Computed values

Task: estimate the DFT (r2SCAN) result for the (110) surface of Zr2ZnIn (P4/mmm) (6.4 Å film) (remark: doubtful).
Answer: average DOS within approximately ±0.2 eV of the Fermi level 0.964 states/eV per atom

Task: estimate the PET-OMat-S (machine-learned potential) result for the (010) surface of TiAl2 (Pmmn) (d_slab = 9.4 Å).
Answer: E_surf 1.45 J/m²

Task: estimate the DFT (PBEsol) result for HfCu2Si2 (I4/mmm).
Answer: single-crystal elastic constant C33 255.8 GPa, single-crystal elastic constant C44 71.91 GPa, Poisson's ratio (Voigt–Reuss–Hill average) 0.313, speed of sound (longitudinal, polycrystalline) 5.410 km s⁻¹, v_t (polycrystal) 2.824 km s⁻¹ and elastic-constant Debye temperature T_D 391.5 K

Task: estimate the r2SCAN+rVV10 result for Ge2STe (Pmc2_1).
Answer: lattice parameter a 3.882 Å, b-axis lattice constant 4.602 Å, lattice parameter c 11.13 Å, mass density 5.091 g/cc, average nearest-neighbor distance ⟨d_NN⟩ 2.496 Å and average interlayer spacing 5.566 Å

Q: What does MACE-MPA-0 (machine-learned potential) give for Y2Co3Rh (R-3m) (remark: not the ground state)?
A: The isotropic shear modulus μ (Hill approximation) is 35.10 GPa, the Hill-averaged Young's modulus is 95.26 GPa, the single-crystal elastic constant C11 is 162.1 GPa, the single-crystal elastic constant C12 is 94.43 GPa, the single-crystal elastic constant C13 is 83.17 GPa and the single-crystal elastic constant C33 is 155.8 GPa.

Q: What does optB88-vdW give for the (110) surface of Ta3NbC (C2/m) (d_slab = 12.5 Å) (remark: doubtful: it includes the strain energy of another functional's geometry)?
A: The E_surf is 3.22 J/m².

Task: estimate the HISS result for neutral v_Sc (4-fold site) in Sc6RuCo (I4/mmm) (periodic cell with 32 atoms) (remark: doubtful).
Answer: net spin magnetization integrated over the cell 9.006 Bohr magnetons

Task: estimate the HISS result for Pt16Au2Ag9 (Cm) (mid pair) (remark: doubtful: it includes the strain energy of another functional's geometry).
Answer: defect–defect interaction energy (negative if attractive) 0.043 eV

Q: What does DFT (PBEsol) give for the (10-11) surface of Sn3As2S6 (P-3) (d_slab = 4.4 Å)?
A: The E_vac − E_VBM is 4.48 eV.

Q: What does DFT (PBEsol) give for neutral Cr_i in KFeCr2O8 (C2/m) (periodic cell with 36 atoms) (remark: not the ground state)?
A: The net spin magnetization integrated over the cell is 17 Bohr magnetons and the largest single-site spin moment (m_max) is 3.525 Bohr magnetons.

Task: estimate the TPSS result for a sheet of WMoTe3Se (remark: doubtful).
Answer: CBM depth below vacuum 3.57 eV

Q: What does DFT (LDA) give for Ge4SSe3 (Cmc2_1) (remark: doubtful: it includes the strain energy of another functional's geometry)?
A: The formation energy per atom is -0.24 eV per atom.

Q: What does HISS give for Na2ThAg2Se4 (C2/m)?
A: The calculated width of the largest electronic gap close to E_F is 2.354 eV and the calculated energy gap between occupied and unoccupied states is 2.354 eV.

Task: estimate the hybrid DFT (HSE06) result for the (100) surface of Mg3Y2Co2 (Cmmm) (d_slab = 5.6 Å).
Answer: average DOS within approximately ±0.2 eV of the Fermi level 0.545 states/eV per atom

Task: estimate the r2SCAN+D3(BJ) result for Cd4Hg2Se5Te (P3m1).
Answer: calculated energy gap between occupied and unoccupied states 0.023 eV

Task: estimate the PET-OMat-S (machine-learned potential) result for neutral v_Rh (site 1 of 4) in Nb2Rh9Zn (P4/mmm) (48 atoms per supercell, pure elements as reference).
Answer: E_f 1.77 eV

Q: What does hybrid DFT (HSE06) give for the (100) surface of ThCl4 (I4_1/a) (d_slab = 12.9 Å)?
A: The CBM depth below vacuum is 3.64 eV.

Q: What does DFT (r2SCAN) give for Zr_Yb in YbPdPb (P-62m) (1/9 substitution)?
A: The lattice parameter a is 7.844 Å, the lattice parameter c is 3.773 Å, the average distance from the dopant site to its 11 nearest neighbors is 3.102 Å and the volume change per atom is -1.294 %.

Q: What does OFR2 give for Fe2ZrO5 (Cmcm)?
A: The largest single-site spin moment (m_max) is 3.928 Bohr magnetons.

Task: estimate the rev-vdW-DF2 result for orthorhombic PdS2.
Answer: average DOS within approximately ±0.4 eV of the Fermi level 0.232 states/eV per atom

Q: What does DFT (r2SCAN) give for Au_Ge in GeS2 (I-42d) (1/10 substitution)?
A: The substitution energy is 3.34 eV.

Task: estimate the DFT (r2SCAN) result for Pt_Ni in RhNiSi2 (P4mm) (1/8 substitution).
Answer: lattice parameter a 3.202 Å, lattice parameter c 4.917 Å, average distance from the dopant site to its 10 nearest neighbors 2.651 Å and volume change per atom 1.709 %

Q: What does DFT (r2SCAN) give for cubic perovskite RbCaH3?
A: The calculated energy band gap is 3.77 eV.

Task: estimate the DFT (r2SCAN) result for the (11-20) surface of LaNiGe (P6_3/mmc) (d_slab = 6.2 Å).
Answer: work function Φ 3.42 eV

Q: What does DFT (LDA) give for Cs3RbAu4O4 (Imm2) (remark: doubtful: it includes the strain energy of another functional's geometry)?
A: The formation energy per atom is -0.96 eV per atom.

Task: estimate the DFT (LDA) result for P_N in a sheet of HfNAt (1/8 substitution) (remark: doubtful).
Answer: E_vac − E_VBM 5.22 eV

Q: What does EAM (force field) give for the (11-20) surface of Co3PdNi2 (P3m1) (d_slab = 7.6 Å)?
A: The E_surf is 1.97 J/m².

Q: What does hybrid DFT (HSE06) give for a (100) thin film of SrZnAsF (thickness ~8 Å, Bi replacing the outermost As atoms)?
A: The CBM depth below vacuum is 2.37 eV.

Task: estimate the hybrid DFT (HSE06) result for As_Se (next to 3 Pt) in SnPt2S2Se4 (C2/m) (1/12 substitution).
Answer: calculated width of the largest electronic gap close to E_F 0.450 eV and calculated energy gap between occupied and unoccupied states 0.000 eV

Q: What does vdW-DF2 give for the (110) surface of Co2PtNi2Al5 (P4/mmm) (4.0 Å film)?
A: The calculated energy band gap is 0.00 eV.

Task: estimate the PBEsol+DMFT result for RuRh4Ni (Pm).
Answer: calculated energy band gap 0.00 eV

Task: estimate the r2SCAN+D3(BJ) result for neutral v_S (site 3 of 5) in Hf3ZrS5Te3 (Pm) (24 atoms per supercell, pure elements as reference).
Answer: E_f 4.72 eV